Computed values

In-Zn-O in the amorphous phase (In:Zn at. ratio 1:1), Zn atom (bonded to 4 O at 1.90 to 2.06 Å) (the 3rd highest in coupling of 3 such), melt-quench model no. 6, without defects by LAK on r2SCAN geometries (remark: such values missed their lab check; a learned potential made the glass) → C_Q (e²qQ/h) of ⁶⁷Zn 24.2 MHz
Ru2Al3 in I4/mmm, Ga on Ru's site, rich limits set by the pure elements or spontaneous vacancies, ignoring other compounds by r²SCAN (remark: not checked against measurements) → Ga impurity formation energy in the Ru-rich limit, referenced to bulk Ga 1.81 eV, Ga impurity formation energy in the Al-rich limit, referenced to bulk Ga -0.11 eV
4H-SiC in P6₃mc, Mg-As pair (Mg(Si)–As(Si)), 4H polytype, charge -1, C1 symmetry, local vibrational mode: the 5th highest of 5, mostly of atoms other than the defect's Mg, in a phonon gap by r²SCAN (remark: its lab check passed, but had no case like this; the structure may be metastable in r2SCAN) → ²⁴Mg → ²⁶Mg isotope shift of the harmonic frequency (defect Mg atom substituted) -2.2 1/cm, isotopic shift Δω in the harmonic approximation (¹³C relative to ¹²C at a site 2.09 Å from the Mg of the defect) -18.4 1/cm
clean Si(001)-2×1, with its top layer of As, reaction Ga (adatom) + As (top layer) → Ga (top layer) + As (adatom) (an adatom's exchange into the top layer), 2.36 nm² cell by RPBE//r2SCAN+rVV10 (remark: not checked against measurements) → reaction energy ΔE 0.34 eV
amorphous Si3N4 with 4.3 NH2 and 4.3 NH per nm², etch step (*N)2SiF2 + HF(g) + H2O(g) → (*N)SiF3 + *NH + H2O(g) (HF breaking the Si-N back bond, with H2O as the proton's relay; once the site has reacted with 1 HF), at the Si that starts bonded to F at 1.59, F at 1.60, N at 1.71 and N at 1.73 Å, whose 1.71 Å bond breaks, 1.16 nm² cell by rev-vdW-DF2//r2SCAN+rVV10 (remark: r2SCAN+rVV10 missed its lab check on barriers; a proton is already shared or passed in the adsorbed state; its edge-sharing tetrahedra may be unusually reactive; one patch of a glass that a learned potential made; one site of one small amorphous model; the surface is metastable, as it has a lower form) → intrinsic activation barrier (referenced to the adsorbed reactants) 1.44 eV
vapor-phase conversion of SiHCl₂CH₃ and Al(CH₃)₃ into SiHCl(CH₃)₂ and Al(CH₃)₂Cl by exchange of ligands by transition-state theory with Eckart tunneling on ωB97M-V//ωB97X-D3(BJ) (remark: not checked against measurements) → log₁₀ of the second-order rate constant (cm³ molecule⁻¹ s⁻¹) in the infinite-pressure limit at 100 °C -25.7, log₁₀ of the second-order rate constant (cm³ molecule⁻¹ s⁻¹) in the infinite-pressure limit at 200 °C -23.6, log₁₀ of the second-order rate constant (cm³ molecule⁻¹ s⁻¹) in the infinite-pressure limit at 300 °C -22.1, log₁₀ of the second-order rate constant (cm³ molecule⁻¹ s⁻¹) in the infinite-pressure limit at 400 °C -21.1
monoclinic HfO₂ in P2₁/c, Cu-La pair (Cuᵢ–La(Hf)), charge -1, spin 1/2, about C1 symmetry, nucleus: O with 4 Hf at 2.10 to 2.26 Å, 2.88 Å from the atom with the most spin by PBEsol on HSE06 geometries (remark: this charge is never the stable one) → isotropic ¹⁷O hyperfine constant A_iso -9.83 MHz, ¹⁷O dipolar hyperfine coupling T (A∥ = a_iso + 2T) -6.83 MHz, ¹⁷O quadrupolar coupling constant C_Q -0.62 MHz, Voronoi atomic spin population ρ 0.060 electrons
gaseous GeCl3(OMe), name: trichloro(methoxy)germane by binary-encounter-Bethe (BEB) theory on G0W0 levels//ωB97X-D3(BJ) (remark: not checked against measurements) → total ionisation cross section σ_ion for 100 eV electrons 16.7 Å², total ionisation cross section σ_ion for 200 eV electrons 13.1 Å², total ionisation cross section σ_ion for 500 eV electrons 7.59 Å², total ionisation cross section σ_ion for 1000 eV electrons 4.57 Å²
BP(100) in F4̄3m, slab thickness 18.1 Å, cut between planes spaced 1.13 Å, one surface P-terminated and the opposite B-terminated, 3.21 Å × 6.41 Å reconstructed cell by r²SCAN (remark: may depend on the slab's thickness) → work function (on the side cut with P outermost) 5.8 eV, work function (on the side cut with B outermost) 4.2 eV
rhodium thermal ALD on the Rh(100) surface by alternating Rh(CH₂CHCH₂)(CO)₂ and HCOOH pulses, doses: 10 Pa for 2 s then 100 Pa for 10 s, with 5 s purges by a mean-field microkinetic model on RPBE//rev-vdW-DF2 (worse than guessing on published processes) (remark: this model missed its lab check; the model has no sink for the precursor's carbon, so any that stays limits growth; saturation is unsure, as dense layers rebuild the surface; no growth of Rh, with solid C favoured; that may be false, as this functional puts deposition too far uphill) → net growth per cycle of rhodium at a deposition temperature of 100 °C 0.00 atoms/nm², net growth per cycle of rhodium at a deposition temperature of 200 °C 0.00 atoms/nm², net growth per cycle of rhodium at a deposition temperature of 300 °C 0.00 atoms/nm², net growth per cycle of rhodium at a deposition temperature of 400 °C 0.00 atoms/nm²
In-Ga-O in the amorphous phase (In:Ga at. ratio 3:1), O atom (bonded to 4 In at 2.11 to 2.58 Å), melt-quench model no. 7, without defects by r2SCAN with semicore states (remark: such values missed their lab check; a learned potential made the glass) → nuclear quadrupole coupling constant C_Q of ¹⁷O 3.48 MHz
(2×1) reconstruction of clean Ge(001), band of the Ge-H stretch of GeH bonded to three Ge (one mode per cell) at the reacting site after the step SiH3CH3(g) → SiH2CH3* + H* (at the two atoms of one dimer (bare Ge and bare Ge)), in-plane cell area of 2.6 nm² by r2SCAN+rVV10 (remark: not checked against measurements; the product may have lower forms) → infrared band strength per cell for out-of-plane polarisation 22 km/mol